Computed values

When the reaction aniline → NHPh* + H* (by N-H scission, on the surface's metal atoms) on 0.50 ML O/Mo(110) in the (2×1) phase (3-fold hollow sites) (1.12 nm² supercell) is calculated with rev-vdW-DF2//r2SCAN+rVV10 (remark: not checked against measurements), the reaction energy to the adsorbed products, relative to the separated reactants is -1.52 eV. When RuCp adsorbed on Ru(0001) precovered with 3.9 O per nm² (surface cell area 1.02 nm²) is calculated with rev-vdW-DF2, the shortest adsorbate-surface Ru-Ru bond length is 2.38 Å, the longest Ru-C bond length in the adsorbate is 2.28 Å and the C–C bond length in the adsorbate is 1.43 Å. We ran DFT-r2SCAN on a vanadium interstitial in zinc blende Si<sub>0.5</sub>Ge<sub>0.5</sub> (ordered compound, not a random alloy, M<sub>tot</sub>(q = +2) = 3 μB, M<sub>tot</sub>(q = +1) = 4 μB) (remark: such values missed their lab check) and found that its PL FWHM (0 K, electron capture, initial charge +2) is 0.04 eV and its emission FWHM at 0 K for hole capture in charge state +1 is 0.04 eV. When a defect pair of a Sn-for-Si substitution and the Si vacancy in alpha-quartz silicon(IV) oxide (charge 0, atom: Sn with 4 O at 1.91 to 2.02 Å, part of the defect) is calculated with DFT-r2SCAN, the ground-state partial charge on tin from Bader analysis is 2.54 e. We ran RPBE//rev-vdW-DF2 on the reaction CNH2* → NH2* + C* on Ir(111) and found that its transition-state energy relative to the adsorbed reactant is 1.91 eV. We ran DFT-r2SCAN on a free-standing 0.61 nm thick (110) film of nickel monoaluminide (Pm-3m) (3 atomic layers thick, top surface covered by an ordered nitrogen overlayer at 8.6 atoms nm⁻²) (remark: the adsorbed layer is unstable against desorbing as molecules) and found that its Fermi-level DOS normalized per conductor atom is 0.536 states/(eV atom). We ran HSE06 on r2SCAN geometries on an O atom (bonded to 3 Ga; 3.11 Å from the defect) at an O vacancy (charge +2; the missing O was bonded to 1 Ga and 2 Zn; nearest metals Zn at 1.9 Å, Ga at 2.4 Å, Zn at 2.5 Å, Ga at 2.8 Å and Zn at 3.6 Å) in In-Ga-Zn oxide (amorphous, 1:3:6 metal atomic ratio) (remark: such values missed their lab check; a learned potential made the glass) and found that its ¹⁷O quadrupolar coupling constant C_Q is 5.39 MHz. When the NH<sub>2</sub>⁺ + GaCl + 2e⁻ fragmentation channel of gas-phase GaCl(NH<sub>2</sub>) under electron impact is calculated with B2GP-PLYP-D3(BJ)//ωB97X-D3(BJ) (remark: not checked against measurements), the thermochemical onset at 0 K is 12.45 eV. We ran r2SCAN+rVV10 on an isolated slab with 2 metal-atom layers built from bulk P21/c Hf<sub>0.5</sub>Zr<sub>0.5</sub>O<sub>2</sub> in the (111) orientation (Hf/Zr alternating plane by plane, lateral cell relaxed, areas of the unrelaxed cut, unpassivated) (remark: not checked against measurements; the film left that phase as it relaxed, and what it became depends on the search) and found that its surface excess energy per unit area relative to the parent crystal, averaged over both sides is 1.100 J/m^2, its ΔE<sub>tot</sub> w.r.t. the bulk P21/c phase is 840.5 meV per cation and its unsigned vacuum potential jump ΔV<sub>vac</sub> between opposite faces is 0.00 eV. We ran rev-vdW-DF2 on HCl adsorbed on the mixed aluminum/scandium-terminated (111) face of Al<sub>3</sub>Sc already covered with 8.6 chlorine atoms per square nanometer (surface cell area 1.16 nm²) and found that its net QTAIM charge on the adsorbate is -0.02 e, its adsorption-induced work function change is 0.13 eV and its largest harmonic frequency of the adsorbed species is 2724 cm^-1. When a Cd-for-C substitution in beta-carborundum (defect density 1e20 cm-3, +1 charge state, 3 unpaired spins, electron-phonon scattering not included) is calculated with HSE06 (partly with r2SCAN force constants) + T-matrix and Boltzmann transport (remark: the same calculation in r2SCAN missed its lab check on dopants that give free carriers; the defect's scattering is probably a little low; leaves out scattering by the defect's spin or reorientation; may not be converged in the phonon mesh; from a small supercell, whose images affect the defect strongly), the lattice thermal conductivity (T = 300 K, boundary mean free path Λ<sub>b</sub> = 20 nm) is 29.3 W/(m K), the lattice thermal conductivity (T = 300 K, boundary mean free path Λ<sub>b</sub> = 100 nm) is 63.6 W/(m K) and the lattice thermal conductivity (T = 300 K, boundary mean free path Λ<sub>b</sub> = 1000 nm) is 106 W/(m K). We ran transition-state theory on r2SCAN+rVV10 on the reaction O-H* + MoOCl4 → O-MoOCl3* + HCl on TiN(111) surface with a full O monolayer at bulk-continuation N sites, one in three O present as O-H (cell footprint 0.93 nm², gas pressure set to 10 Pa) (remark: this method missed its lab check on sticking probabilities; a lower path may exist; with estimated vibrations) and found that its common logarithm of the rate coefficient for the reverse process (per second) at 250 °C is 10.6 and its log10 of the reactive sticking probability at 250 °C is 0.0. When initially unpassivated copper (111) surface with bromine adsorbed to an areal density of 9.1 atoms/nm² (0.66 nm² surface cell) is calculated with r2SCAN+rVV10 (remark: a rebuilt layer, which a real surface needn't reach; from a provisional projection), the initial mean ICOHP of intact Cu–Cu backbonds, surface Cu later bonded to 1 added Br is -0.85 eV and the average back-bond ICOHP to Cu after surface modification (unbroken bonds, surface Cu with 1 added Br) is -0.82 eV. When one triplet O2 molecule in B/P co-doped amorphous silica (3 B and 2 P per 14 Si, Si<sub>28</sub>B<sub>6</sub>P<sub>4</sub>O<sub>75</sub> supercell) (at one cell's bottleneck, in a ring of 5 Si, 1 B, 1 P and 7 O atoms, centred 1.99 Å from the nearest atom of the undisturbed glass, closest contact O to O 2.50 Å) is calculated with r2SCAN on r2SCAN+rVV10 geometries (remark: not checked against measurements; the glass is a bond-switching model; the search can miss sites where the gas takes an electron or reacts), the permeation activation energy E<sub>P</sub> (maximum along the most favorable pathway through the glass, measured from the free gas) is 0.71 eV and the percolation barrier for diffusion through the glass, measured from the deepest site is 0.74 eV. We ran r2SCAN+rVV10 on a C atom (bonded to 3 H and Al, and to Rh of the surface; one of 2 alike) of intact adsorbed AlHMe2 on clean Rh(111) (surface coverage 1.01 nm⁻²) (remark: at best metastable, as a reacted form is lower) and found that its shortest C–H bond is 1.09 Å, its maximum C–H bond length is 1.11 Å, its bond length d(C-Al) is 2.29 Å, its distance from adsorbate C to the bonded surface Rh atom is 2.15 Å and its perpendicular height above the outermost heavy atom of the adsorbate-free substrate is 2.3 Å. We ran ωB97X-D3(BJ) on gaseous Au(PH3)⁺ (singlet, cation of: (phosphine)gold) and found that its zero-point energy E<sub>ZP</sub> is 0.768 eV, its minimum harmonic frequency ω<sub>min</sub> is 356 cm^-1 and its highest harmonic vibrational frequency is 2573 cm^-1. We ran HSE06 ΔSCF on r2SCAN geometries on a Zn atom (neighbours O at 1.93, 1.95, 2.03 and 2.05 Å; nearest metal Zn at 2.55 Å; 1.83 Å from the defect) at an O vacancy (charge +2; the missing O was bonded to 2 In and 2 Zn; nearest metals Zn at 1.8 Å, Zn at 2.4 Å, In at 2.6 Å, Zn at 2.6 Å and In at 2.7 Å) in amorphous In-Zn-O with In:Zn = 1:3 (remark: not checked against measurements; a learned potential made the glass; without the cell's charged background, about 0.2 eV higher per unit of positive charge) and found that its Zn 2p core-level shift (CLS) from the mean Zn binding energy in the pristine film is 0.40 eV. When Pca2₁ Hf<sub>0.5</sub>Zr<sub>0.5</sub>O<sub>2</sub> with 12.5% Lu on cation sites, compensated by vacancies on 3.12% of O sites (zero external stress, random alloy modelled by one Hf<sub>14</sub>Zr<sub>14</sub>Lu<sub>4</sub>O<sub>62</sub> SQS) is calculated with r2SCAN+rVV10, the theoretical density is 8.358 g/cm^3 and the effective polar phonon frequency is 286 cm^-1. We ran r2SCAN on r2SCAN+rVV10 geometries on a Si atom (in F3Si; bonded to 3 F, and to Ru of the surface) of reacted SiF4 (split into F3Si (on Ru) and F (on Al and Ru)) on pristine RuAl(110) (surface coverage 1.00 nm⁻²) (remark: other products may be lower) and found that its initial-state Bader charge of Si (no core hole) is 2.45 e, its Q<sub>Bader</sub> of Si (final state, incl. core-hole charge) is 2.15 e and its increase in the adsorbate's Bader electron population with the core hole (an overestimate of the charge transfer) is 1.07. We ran transition-state theory on rev-vdW-DF2//r2SCAN+rVV10 on the reaction [CHO2]* + Ru(tmm)(CO)3 → [CHO2]Ru(tmm)(CO)2* + CO (Ru(tmm)(CO)3 = tricarbonyl(trimethylenemethane)ruthenium) at a full inhibitor layer of HCOOH (bound by HCOOH + NH2* → CHO2* + NH3; 4.3 per nm²) on a-Si<sub>3</sub>N<sub>4</sub> with 4.3 NH<sub>2</sub>/nm² and 4.3 NH/nm² (cell footprint 1.16 nm², gas pressure set to 10 Pa) (remark: not checked against measurements; an unconfirmed saddle; its edge-sharing tetrahedra may be unusually reactive; one patch of a glass that a learned potential made; the slab has a lower form; with estimated vibrations) and found that its log10 of the first-order rate constant for reaction of the adsorbed species, in s⁻¹, at 250 °C is -4.0. We ran r2SCAN molecular dynamics on the recoil ejection of Ge(SH) from the surface of Ge(100)-(2×1), with one SH and one H on each dimer, and every SH on the same side of the row (1.28 nm² cell, 0 K, one simulation of a 6.926 eV kick along the outward normal to the whole Ge(SH) unit, which is anchored by 3 Ge-Ge bonds and whose Ge sits 2.38 Å below the top atom) and found that its instantaneous restoring force experienced by the Ge(SH) moiety at time 16.19 fs is 2.88 eV/Å, its instantaneous restoring force experienced by the Ge(SH) moiety at time 31.59 fs is 3.49 eV/Å, its instantaneous restoring force experienced by the Ge(SH) moiety at time 51.39 fs is 2.17 eV/Å, its instantaneous restoring force experienced by the Ge(SH) moiety at time 73.39 fs is 1.44 eV/Å, its instantaneous restoring force experienced by the Ge(SH) moiety at time 101.99 fs is 0.91 eV/Å and its instantaneous restoring force experienced by the Ge(SH) moiety at time 134.12 fs is 0.87 eV/Å. When the aqueous conversion of [Fe(C3H2O4)2(H2O)2]⁻ (octahedral, sextet, ligand bound by 4 carboxyl O) to [Fe(C3H2O4)2(H2O)]⁻ (trigonal bipyramidal, sextet, ligand bound by 4 carboxyl O) (balanced by liquid water; ligand, in any protonation state: malonate) is calculated with LC-ωPBE-D3(BJ)/SMD//B3LYP-D4 with no outer waters (remark: not checked against measurements), the standard Gibbs free energy change at 25 °C is 11.9 kJ mol⁻¹. When a defect pair of a F interstitial and a F interstitial in indium gallium zinc oxide (P2/m) (Ga and Zn ordered in rows, charge -1, spin 1/2, about Cs symmetry, nucleus: F with 1 Ga at 1.89 Å and 1 Zn at 1.99 Å, part of the defect, 2.61 Å from the atom with the most spin, mean of 2 alike) is calculated with DFT-HSE06 (remark: this charge is never the stable one; in a test radical the isotropic part was over 25% off the all-electron value), the isotropic ¹⁹F hyperfine coupling constant is -9.69 MHz and the axial component b of the fluorine-19 hyperfine interaction (A∥ = a<sub>iso</sub> + 2b) is 8.31 MHz. When an O atom (bonded to 1 In and 2 Zn; 3.48 Å from the defect) at an O vacancy (charge +2; the missing O was bonded to 1 In and 3 Zn; nearest metals Zn at 2.0 Å, Zn at 2.2 Å, Zn at 2.5 Å, In at 2.6 Å and Zn at 3.4 Å) in amorphous In-Zn-O with In:Zn = 1:1 is calculated with DFT-r2SCAN (remark: not checked against measurements; a learned potential made the glass; without the cell's charged background, about 0.2 eV higher per unit of positive charge; with the core hole its sign may differ), the initial-state chemical shift of the O 1s binding energy from its mean in the defect-free film is 0.18 eV and the initial-state oxygen 1s core-electron binding energy minus that of the same atom without the defect is 0.27 eV.